Simulation summary

Q: What does HSE06 on r²SCAN geometries give for an O atom (bonded to 2 Ga and 1 Zn; 3.87 Å from the defect) at interstitial H (charge -1; as a hydroxyl; nearest metals Ga at 2.4 Å, In at 2.7 Å, In at 2.8 Å, Ga at 3.1 Å and Zn at 3.4 Å) in amorphous In-Ga-Zn oxide (In:Ga:Zn = 1:3:2) (remark: such values missed their lab check; a learned potential made the glass; metals trap two of the electrons, and in HSE06 such forms are almost never as stable as charge +1)?
A: The ¹⁷O C_Q is 5.14 MHz.

Task: estimate the DFT-r2SCAN result for an O atom (bonded to 1 In and 2 Ga; 3.32 Å from the defect) at interstitial H (charge +1; as a hydroxyl; nearest metals Ga at 2.3 Å, Zn at 2.5 Å, In at 2.6 Å, In at 2.9 Å and Ga at 2.9 Å) in amorphous In-Ga-Zn oxide (In:Ga:Zn = 1:3:6) (remark: not checked against measurements; a learned potential made the glass; without the cell's charged background, about 0.2 eV higher per unit of positive charge; with the core hole its sign may differ).
Answer: initial-state oxygen 1s core-electron binding energy minus its mean value in the film without defects 0.20 eV and O 1s BE shift (initial state only, same atom, defective minus pristine) 0.22 eV

Task: estimate the harmonic transition-state theory on rev-vdW-DF2 result for the reaction MoO2(CH3)Cl* + H* → MoO2Cl* + CH4* on Mo(110) (remark: this method missed its lab check on barriers; the saddle is only one stage's, and another may be higher; DFT didn't follow the whole path).
Answer: log10(k$_f$/s⁻¹) at 200 °C, per site at unit coverages 3.2, log10(k$_f$/s⁻¹) at 300 °C, per site at unit coverages 5.0, log10(k$_f$/s⁻¹) at 400 °C, per site at unit coverages 6.4 and log10 k$_b$ (s⁻¹ per site, unit coverages) at 300 °C 5.9

Q: What does r²SCAN-D4//ωB97X-D3(BJ) give for the gas-phase dissociative electron attachment e⁻ + Se(NMe2) → Se + NMe2⁻ (remark: not checked against measurements)?
A: The thermodynamic threshold energy at 0 K is 2.06 eV.

Q: What does LAK on r²SCAN geometries give for an In atom (bonded to 6 O; 3.25 Å from the defect) at interstitial H (charge -1; as H on metal; nearest metals Zn at 1.6 Å, Zn at 1.8 Å, Ga at 2.6 Å, Zn at 2.7 Å and In at 3.2 Å) in non-crystalline InGaZnO$_4$ (remark: such values missed their lab check, which had only other elements; a learned potential made the glass; usually not the lowest form at this charge)?
A: The ¹¹⁵In quadrupolar coupling constant C_Q is -196 MHz.

Q: What does rev-vdW-DF2 on r²SCAN+rVV10 geometries give for one Ne atom on free-standing monolayer 1H-MoS2 with O in place of one S of the upper face (at the transition state for passing through) (remark: bonds of the sheet break open; new bonds form within the sheet)?
A: The total magnetization is 2 Bohr magnetons.

Task: estimate the transition-state theory on ωB97M(2)//PBE0-D3(BJ) result for the gas-phase reaction SiH2(NEt2)2 → SiH2(NHEt)(NEt2) + C2H4 (remark: not checked against measurements).
Answer: log10(k∞/s⁻¹) at 200 °C -19.1, log10(k∞/s⁻¹) at 300 °C -13.5 and log10(k∞/s⁻¹) at 400 °C -9.5

Q: What does r²SCAN+rVV10 give for Pca2₁ HfO$_2$ with 9.38% Co on cation sites, compensated by vacancies on 4.69% of O sites (σ = 0, single SQS configuration, Hf$_{29}$Co$_3$O$_{61}$) (remark: not checked against measurements)?
A: The VRH bulk modulus is 206 GPa and the G$_H$ is 91 GPa.